Ta₂AlN₃ [P6̄, #174] by PBEsol (remark: doubtful) → near-Fermi-level density of states (DOS, window half-width ≈ 0.2 eV) 0.086 states/eV per atom
LiVO₂ [R3̄m, #166], -2% strain applied along the [0001] axis by revPBE → near-Fermi-level density of states (DOS, window half-width ≈ 0.2 eV) 0.524 states/eV per atom, average band velocity magnitude at EF 2.832 10⁵ m/s
rocksalt HgS [Fm3̄m, #225] by WC → near-Fermi-level density of states (DOS, window half-width ≈ 0.2 eV) 0.468 states/eV per atom, average band velocity magnitude at EF 5.517 10⁵ m/s
VTiCN [P4/mmm, #123], uniaxial strain ∥ [001]: +2%, transverse dimensions constant by PBEsol → near-Fermi-level density of states (DOS, window half-width ≈ 0.2 eV) 0.550 states/eV per atom, average band velocity magnitude at EF 4.792 10⁵ m/s, longitudinal stress in uniaxial tension (+) or compression (−) 12.06 GPa
MgSn2Cd2S5 [Imm2] by r2SCAN+rVV10 → near-Fermi-level density of states (DOS, window half-width ≈ 0.2 eV) 0.110 states/eV per atom
PtPdSi₂ [Pmn2₁, #31], +0.8% strain applied along the [100] axis by PBE → near-Fermi-level density of states (DOS, window half-width ≈ 0.2 eV) 0.227 states/eV per atom
ordered MnS₀.₅Se₀.₅ [P3m1, #156], under biaxial strain of +1.6% in the (101̄0) plane by TPSS (remark: not the ground state; doubtful) → near-Fermi-level density of states (DOS, window half-width ≈ 0.2 eV) 0.160 states/eV per atom, DOS spin polarization near EF -29.97 %
Pd3GaBiS2 [R-3m] by PBEsol → near-Fermi-level density of states (DOS, window half-width ≈ 0.2 eV) 0.423 states/eV per atom
hcp Ag [P6₃/mmc, #194] by PBEsol → near-Fermi-level density of states (DOS, window half-width ≈ 0.2 eV) 0.292 states/eV per atom, average band velocity magnitude at EF 12.72 10⁵ m/s
ordered HfNiGe₀.₅Si₁.₅ [Pm, #6] by PBE → near-Fermi-level density of states (DOS, window half-width ≈ 0.2 eV) 0.460 states/eV per atom
L12 LaTl3 [Pm-3m] by SCAN → near-Fermi-level density of states (DOS, window half-width ≈ 0.2 eV) 0.523 states/eV per atom, average band velocity magnitude at EF 6.334 10⁵ m/s
ordered Ti₀.₅Hf₀.₅Si₀.₅Ge₀.₅ [Pmm2, #25], lattice fixed to that of TiTaSiGe by LDA → near-Fermi-level density of states (DOS, window half-width ≈ 0.2 eV) 0.586 states/eV per atom
ordered Hf₁.₅Zr₀.₅N [Amm2, #38] by PBE+rVV10L → near-Fermi-level density of states (DOS, window half-width ≈ 0.2 eV) 0.441 states/eV per atom
KScNb₂O₆ [Amm2, #38] by SCAN → near-Fermi-level density of states (DOS, window half-width ≈ 0.2 eV) 0.326 states/eV per atom
Pd₃PtAl₃Ge [R3, #146] by r2SCAN → near-Fermi-level density of states (DOS, window half-width ≈ 0.2 eV) 0.215 states/eV per atom
Hg3Sb [Pmmm] by SCAN → near-Fermi-level density of states (DOS, window half-width ≈ 0.2 eV) 0.403 states/eV per atom, average band velocity magnitude at EF 9.311 10⁵ m/s
Cu₃Ga₃Sn₂ [P4mm, #99] by PBE → near-Fermi-level density of states (DOS, window half-width ≈ 0.2 eV) 0.396 states/eV per atom
CaZrSb2 [R-3m] by PBE → near-Fermi-level density of states (DOS, window half-width ≈ 0.2 eV) 0.249 states/eV per atom, average band velocity magnitude at EF 5.818 10⁵ m/s
Fe₃Co₅ [Pmm2, #25], under biaxial strain of -0.8% in the (010) plane by PBEsol (remark: doubtful) → near-Fermi-level density of states (DOS, window half-width ≈ 0.2 eV) 1.697 states/eV per atom, DOS spin polarization near EF 28.55 %, largest single-site spin moment (m_max) 1.446 μ_B, strain energy 2.111 meV atom⁻¹, avg. in-plane stress (+ = tension) -4.263 GPa
ordered Sn₀.₅Ge₀.₅ [R3m, #160] by PBEsol → near-Fermi-level density of states (DOS, window half-width ≈ 0.2 eV) 0.166 states/eV per atom
BaTaO₃ [Pm3̄m, #221], +2% biaxial strain in (111), no Poisson relaxation by PBEsol → near-Fermi-level density of states (DOS, window half-width ≈ 0.2 eV) 0.242 states/eV per atom, strain energy 13.40 meV atom⁻¹, avg. in-plane stress (+ = tension) 8.088 GPa
Ta₃W₂Ru₅ [P4/mmm, #123] by LDA → near-Fermi-level density of states (DOS, window half-width ≈ 0.2 eV) 0.987 states/eV per atom
TaNbCN [Pmm2, #25] by SCAN → near-Fermi-level density of states (DOS, window half-width ≈ 0.2 eV) 0.528 states/eV per atom, average band velocity magnitude at EF 3.818 10⁵ m/s
V₂HfCN₂ [P3m1, #156] by PBEsol → near-Fermi-level density of states (DOS, window half-width ≈ 0.2 eV) 0.581 states/eV per atom